DFT results

* ZrO2 (space group P42/nmc), -3% biaxial strain in the (100) plane: RPBE CBM effective mass 0.80 m_e
* CrNb2CN2 (space group Immm, orthorhombic), (001) plane strained biaxially by +1.2%: DFT-PBEsol magnetic moment per atom 0.33 Bohr magnetons per atom
* SbB2N3 (space group C2/m, monoclinic): rev-vdW-DF2 CBM effective mass 0.58 m_e
* hexagonal Mg2Ni, (11-20) plane strained biaxially by -1%: DFT-PBEsol unit-cell edge length a 5.111 Å, cell length c 12.94 Å, ρ 3.622 g/cc, average distance from each atom to its closest neighbor 2.604 Å, shortest center-to-vertex distance in the Ni coordination polyhedron 2.555 Å, maximum first-shell bond length around nickel 2.671 Å [lab value: unstrained Mg2Ni (Mg2Ni type, P6222): density = 3.46 g/cm³; unstrained Mg2Ni (hexagonal Mg2Ni, P6222): a = 5.223, c = 13.3 Å (polycrystal, microcrystalline)]
* Si8CGe7 (space group C2, monoclinic), (001) plane strained biaxially by +0.75%: AM05 (remark: doubtful: the gap is so narrow that the bands may be inverted) direction-averaged hole mass m_h (harmonic mean) 0.198 m_e
* aluminum gallium zinc oxide (AlGaZnO4) (space group R3m, rhombohedral): DFT-PBE theoretical lowest direct band-gap energy E_dir 1.778 eV
* Cr2HfCN2 (space group I4/mmm, tetragonal): MACE-MPA-0 (machine-learned potential) (remark: not the ground state) stiffness matrix element C11 315.4 GPa, stiffness matrix element C12 133.1 GPa, stiffness matrix element C13 109.8 GPa, stiffness matrix element C33 349.5 GPa, stiffness matrix element C44 -64.14 GPa
* iron nickel boride (FeNi3B2) (space group Fmm2, orthorhombic), (100) plane strained biaxially by +1.5%: PET-OMat-S (machine-learned potential) strain energy E_s 5.007 meV atom⁻¹, mean in-plane normal stress in the tension-positive convention 5.926 GPa